Calculated properties

r2SCAN ΔSCF on r2SCAN+rVV10 geometries run on hydroxylated (-111) face of monoclinic-phase ZrO2 bearing 4.5 bridging OH groups per square nanometer, surface Zr atom (bonded to 6 O; 1.3 Å below the adsorbate-free surface's top heavy atom) beside reacted Cl2 (split into Cl (on Zr) and ClHO (with OH from the slab, on Zr)), surface coverage 0.75 nm⁻² (remark: its lab check passed, but had no case like this; its calibration, in a metal, may not carry over; other products may be lower; less sure for a transition metal in a compound) finished: core-level Zr 3d5/2 binding energy (from the vacuum level of the adsorbate-free surface, calibrated to one measured line) = 186.48 eV